Calculated properties

When a Ga atom (with a share of the trapped electrons; neighbours O at 1.85, 1.86 and 1.87 Å; nearest metal In at 2.48 Å; 4.38 Å from the defect) at interstitial H (charge -1; as a hydroxyl; nearest metals Ga at 2.3 Å, Ga at 2.4 Å, In at 2.6 Å, Ga at 2.8 Å and Ga at 3.0 Å) in amorphous In-Ga oxide (In:Ga = 1:5) is calculated with DFT (r2SCAN) (remark: such values missed their lab check; a learned potential made the glass; metals trap two of the electrons, and in HSE06 such forms are almost never as stable as charge +1; the sign means little, as η is near 1), the ⁷¹Ga quadrupole coupling constant (C_Q) is 18.7 MHz and the asymmetry parameter η of the electric field gradient tensor is 0.97.
We ran DFT (r2SCAN) on Ta on the Al sublattice at the Σ5 (210)[001] symmetric tilt GB of Cu3Au-type Al₃Sc (substitutional at an Al site 1.9 Å from the GB plane, one solute per 1.12 nm²) (remark: not checked against measurements) and found that its E_seg vs. substitutional solute in bulk Al₃Sc (E_seg < 0: segregation favored) is -0.75 eV.
We ran HSE06 on r2SCAN geometries on an O atom (bonded to 1 In and 2 Zn; 3.53 Å from the defect) at interstitial H (charge +1; as a hydroxyl; nearest metals In at 2.6 Å, In at 2.6 Å, In at 2.7 Å, Ga at 2.8 Å and In at 3.0 Å) in amorphous phase of In-Ga-Zn-O with 4:2:3 cation stoichiometry (remark: such values missed their lab check; a learned potential made the glass) and found that its ¹⁷O NMR quadrupolar coupling parameter C_Q is 4.39 MHz.
We ran hybrid DFT (HSE06) on an interstitial nickel atom (Niᵢ) in 4H-silicon carbide (4H polytype, charge +1, spin 1/2, about Cs symmetry, nucleus: C with 4 Si at 1.85 to 2.00 Å and 1 Ni at 1.95 Å, 1.95 Å from the atom with the most spin, mean of 2 alike) and found that its ¹³C isotropic hyperfine parameter a_iso is 3.54 MHz, its dipolar ¹³C hyperfine coupling constant T (A∥ = a_iso + 2T) is 5.71 MHz, its net unpaired spin inside the atomic Voronoi polyhedron is 0.038 electrons, its integrated s spin density inside the atomic PAW sphere is 0.001 electrons and its Np↑ − Np↓ in the atom's PAW sphere is 0.022 electrons.
When SiH2(NHtBu)2 adsorbed on amorphous SiO2 with 4.1 Si-CH3 per nm² (molecularly adsorbed at 0.69 per nm²) is calculated with RPBE-D3//r2SCAN+rVV10 (remark: not checked against measurements; one small patch, and a learned potential made the glass), the adsorption energy (negative if bound) is -0.72 eV.
We ran transition-state theory on rev-vdW-DF2//r2SCAN+rVV10 on butanethiol adsorbed on hydroxylated monoclinic ZrO₂(-111) with 4.5 bridging OH nm⁻² (10 Pa gas pressure, 1.33 nm² cell) (remark: not checked against measurements; includes a rearrangement of the surface) and found that its log10(equilibrium coverage) of the molecularly adsorbed species at 250 °C, as a fraction of sites and with reactions neglected is -4.5.
When an isolated neutral Te–Os atom pair (lowest-energy state found, with respect to the isolated atoms) is calculated with scalar-relativistic CCSD(T) (remark: not checked against measurements; lacks spin-orbit coupling, which matters here), the E_int at R = 2 Å is -0.029 eV and the E_int at R = 2.2 Å is -2.456 eV.
When WSi2 [I4/mmm] (C11b structure, in biaxial tension in (110), equal strains in the plane, free along its normal) is calculated with DFT (r2SCAN) (remark: past the first instability in r2SCAN), the in-plane normal stress in the [001] direction at the highest stress (tensile positive, compressive negative) is 37.7 GPa, the normal stress σ acting in the plane at 90° to [001], at the highest point of the stress-strain curve (σ > 0 in tension) is 35.9 GPa, the shortest interatomic distance d(W–Si) at the highest stress for pairs that were neighbours before straining is 2.58 Å, the length of the longest original W–Si bond at the stress maximum is 3.05 Å, the shortest interatomic distance d(Si–Si) at the highest stress for pairs that were neighbours before straining is 2.73 Å and the longest Si–Si bond length at peak stress (bonds as defined in the unstrained crystal) is 3.07 Å.
We ran RPBE//rev-vdW-DF2 on CoCl2 adsorbed on Si-terminated CoSi2(111) (remark: the same calculation in rev-vdW-DF2 missed its lab check on binding energies) and found that its Gibbs adsorption energy within the harmonic approximation at 200 °C and 10 Pa is -1.01 eV, its Gibbs adsorption energy within the harmonic approximation at 300 °C and 10 Pa is -0.74 eV and its Gibbs adsorption energy within the harmonic approximation at 400 °C and 10 Pa is -0.47 eV.
We ran DFT (r2SCAN) on interstitial carbon at the coincidence boundary between NiAl(110) and the Si-terminated (111) surface of 3C-SiC (interfacial solute density of one atom per 1.16 nm², 10:14 surface cells in coincidence at 10.9°, SiC side strained by 1.4% and -0.6%) (remark: not checked against measurements; an idealized interface, with no sites tried inside the SiC) and found that its lowest segregation energy relative to an interstitial site in bulk NiAl (negative = favored) is -2.25 eV.
When the [PbF₂(H₂O)] species in an aqueous medium (distorted trigonal pyramidal, singlet) is calculated with ωB97M-V/SMD//B3LYP-D4 with no outer waters, the HOMO energy level (E_HOMO) is -10.492 eV, the E_LUMO (possibly a diffuse state) is 0.716 eV, the gas-to-solution transfer energy (continuum solvent model) is -169.9 kJ/mol and the molecular dipole moment is 11.91 D.
We ran r2SCAN+rVV10 on Gd-doped polar orthorhombic ZrO₂ (Pca2₁) with Gd on 6.25% of cation sites and charge-compensating vacancies on 1.56% of O sites (polar-phase (111) in-plane lattice, ε∥ = -2%, this phase in its lowest-energy epitaxial orientation, single quasirandom Zr₃₀Gd₂O₆₃ supercell) (remark: the best-oriented polar phase is strongly distorted) and found that its effective number of nearest neighbors of Gd is 7.5, its mean bond length at Gd sites is 2.344 Å, its effective number of nearest neighbors of Zr is 6.6, its mean bond length at Zr sites is 2.136 Å, its effective number of nearest neighbors of O is 3.4 and its mean bond length at O sites is 2.145 Å.
When AuCu3-type Tl₃Y (cell and coordinates from the r²SCAN meta-GGA) is calculated with DFT (r2SCAN), the mean Fermi velocity vF is 10.1 ×10⁵ m/s.
When the reaction SiH2Cl* → SiH2* + Cl* (decomposition of an adsorbed fragment; the group's Cl moves to a surface Si atom that is three or more bonds from its site, and its Si atom bonds to a surface Si atom that is two bonds from its site) at the two atoms of one dimer (Si-SiH2Cl and Si-Cl) on otherwise uncovered Si(001)-2×1 surface, one Ge atom buried just below the reacting site (cell cross-section 2.36 nm² parallel to the surface) is calculated with rev-vdW-DF2//r2SCAN+rVV10 (remark: r2SCAN+rVV10 missed its lab check on barriers; a state with two lone dangling bonds may have a lower, spin-polarized form), the reaction barrier is 0.54 eV and the reverse barrier height Eb,rev is 0.96 eV.
We ran RPBE//rev-vdW-DF2 on the (211) titanium trialuminide surface [I4/mmm] (outer planes as cut: Al/Al/Ti/Al at depths of 0.0/0.4/0.8/1.3 Å, axes: 3.8 × 3.8 × 8.6 Å) (remark: not checked against measurements; the surface reconstructs far from this termination) and found that its WF is 4.25 eV.
When gaseous PH(NH2)⁺ (singlet, cation of: amidohydridophosphorus) is calculated with ωB97X-D3(BJ), the zero point energy (ZPE) is 0.990 eV, the lowest harmonic vibrational frequency is 833 cm^-1 and the largest harmonic wavenumber is 3601 cm^-1.
When the reaction Si-H* + Hf(MeCp)2Me(OMe) → Si-Hf(MeCp)2(OMe)* + CH4 (ligand exchange on a hydrogen-ended surface) on H-terminated Si(100)-(2×1) with one H per dimer atom (cell cross-section 1.18 nm² parallel to the surface) is calculated with RPBE//r2SCAN+rVV10 (remark: not checked against measurements), the surface reaction barrier from the adsorbed reactant, E_act is 1.45 eV, the apparent activation energy (TS relative to the separated reactants) is 1.93 eV and the ΔE‡_rev (adsorbed products) is 0.92 eV.
We ran HSE06 on r2SCAN geometries on an O atom (bonded to 1 In and 3 Zn at 1.93 to 2.24 Å) in amorphous indium zinc oxide with an atomic In:Zn ratio of 1:1 (undefected host, quenched structure no. 2) (remark: such values missed their lab check; a learned potential made the glass) and found that its ¹⁷O NMR quadrupolar coupling parameter C_Q is 1.64 MHz.
We ran DD-PBE0 on an interstitial O2 molecule in amorphous In-Ga-Zn oxide (In:Ga:Zn = 2:3:1) (at a site beside a void where it rests at charge 0 as a triplet O2 molecule, with O bonded to In at 2.56 Å, and O bonded to no metal) (remark: a learned potential made the glass; not checked against measurements, and a related check on crystals missed; one site in one model) and found that its effective U parameter (correlation energy) is -0.21 eV.
We ran HSE06 ΔSCF on r2SCAN+rVV10 geometries on an F atom (in F4H2MoN; bonded to Mo) of the adsorbed product of the step N-MoF5* + NH3 → N-MoF4(NH2)* + HF (earlier: MoF6 binds at N-H and loses F as HF) on β-Si₃N₄(0001) (6.0 NH₂/nm², 6.0 NH/nm²) (coverage 0.67 × 10¹⁴ cm⁻²) (remark: its lab check passed, but had no case like this; the product may have lower forms; less sure, as electrons probably drifted into a level that the hole pulls down) and found that its F 1s XPS peak position on a binding-energy scale zeroed at the adsorbate-free surface's vacuum level and calibrated with one measured line is 686.89 eV.
We ran transition-state theory on HSE06-D3(BJ)//r2SCAN+rVV10 on the reaction MoCl5 → MoCl4* + Cl* at a full inhibitor layer of benzenethiol (bound by PhSH + OH* → C6H5S* + H2O; 2.7 per nm²), less one molecule per cell, on amorphous Al2O3 with 7.2 OH per nm² (1.11 nm² cell, gas at 10 Pa) (remark: not checked against measurements; its electronic state is in doubt; one patch of a glass that a learned potential made; the slab has a lower form; with estimated vibrations) and found that its log10 of the surface reaction rate constant relative to the adsorbed state, k in s⁻¹, T = 400 °C is 6.4.
When the gas-phase reaction WCl5 + HF → WFCl4 + HCl is calculated with CCSD(T)//PBE0-D3(BJ) (remark: not checked against measurements; spin-orbit coupling is treated only roughly; the barrier from the reactants' complex may be much higher), the single-step enthalpy barrier at 298 K from separated reactants is 17.6 kJ/mol.
We ran transition-state theory on r2SCAN+rVV10 on the reaction O-H* + Hf(MeCp)2Me(OMe) → O-Hf(MeCp)2Me* + MeOH (Hf(MeCp)2Me(OMe) = methoxo(methyl)bis(methylcyclopentadienyl)hafnium) at a full inhibitor layer of butanethiol (bound by BuSH + OH* → C4H9S* + H2O; 3.3 per nm²) on amorphous HfO₂ with 6.7 OH/nm² (10 Pa gas pressure, 1.19 nm² cell) (remark: not checked against measurements; a surface atom is drawn up, over an unknown barrier; an unconfirmed saddle; one patch of a glass that a learned potential made; with estimated vibrations) and found that its base-10 logarithm of the Arrhenius A factor for reaction from the adsorbed precursor state in s⁻¹ at 250 °C is 10.3 and its log10 of the surface reaction rate constant relative to the adsorbed state, k in s⁻¹, T = 250 °C is -6.1.
When wurtzite Al₀.₆₇Sc₀.₃₃N alloyed with Zn and Hf at 2.08% and 2.08% of the cation sites, respectively (fully relaxed Al₃₀Sc₁₆HfZnN₄₈ supercell, one special quasi-random structure) is calculated with DFT-PBEsol, the ε⊥^S (static, E ⊥ c) is 10.14 and the εzz (static, z ∥ c) at constant strain is 14.68.